Simulation summary

At the HSE06 hybrid DFT level, LuMn6Se8 (Fm-3m, #225) (remark: not the ground state) shows an electronic DOS in a window of about ±0.4 eV centered on the Fermi energy of 0.134 states/eV per atom, a DOS spin polarization near E_F of 86.80 % and a highest spin magnetic moment among all atomic sites of 4.456 μB.
At the WC level, NiReSn (F-43m, #216) shows a net magnetic moment μ of 0.7 μB/atom.
At the mBEEF level, PtSn4S8Se2 (P3m1) shows a hole effective mass m_h* harmonically averaged over directions of 1.587 m_0.
According to MACE-MPA-0 (machine-learned potential), Pd has a longitudinal sound speed in the polycrystalline material of 4.215 km/s, a polycrystalline shear wave velocity of 2.016 km/s and a Debye temperature from elastic constants of 270.6 K. Experiment gives it a longitudinal speed of sound of 4540 m/s, or 4.54 km/s (fcc, 293 K), a transverse speed of sound of 1900 m/s (fcc) and a Debye temperature of 275 K.